- CdNa₂O₆Pd₂ (C2/m): r²SCAN formation enthalpy -1.04 eV/atom
- Ca₄O₆Pd (R3̄c): r²SCAN electron density-of-states effective mass 4.8 m_e, effective density of states in the conduction band at 300 K 2.6e+20 cm⁻³, energy distance from the lowest conduction band to the next 0.00 eV, hole effective mass 3.5 m_e, hole density-of-states effective mass 4.6 m_e, hole effective density of states (Nv) at 300 K 2.4e+20 cm⁻³
- C₉H₁₀Br₃NO (P1̄): r²SCAN+rVV10 calculated VBM–CBM gap 3.53 eV
- Hg₂Rb₂STe₂ (C2/m): r²SCAN + spin-orbit coupling energy separation between the VBM and the split-off band 0.45 eV, hole-band spin splitting 0.00 meV, valence-band spin-splitting constant 0.00 eV Å, conduction band spin-splitting energy 0.00 meV, linear spin-splitting coefficient of the conduction band 0.00 eV Å